First-principles data

Sr3Y4O9 (R3)
functional: MACE-MPA-0 (machine-learned potential)
average volume per atom: 16.6 Å³/atom

PtPdSe3S (C2/m), P-1 configuration, 46% heteroatomic pairs
functional: rev-vdW-DF2
remark: doubtful: it relaxed to a cell whose proportions differ from the given one's by over 8%
calculated band gap: 0.00 eV

Sc2GeTe (P3m1)
functional: LDA
remark: doubtful: it includes the strain energy of another functional's geometry
heat of formation: -0.96 eV atom⁻¹

Ag7Al3 (C2/m)
functional: BEEF-vdW
remark: doubtful
density of states N(E) averaged over approximately EF ± 0.2 eV: 0.242 states/eV per atom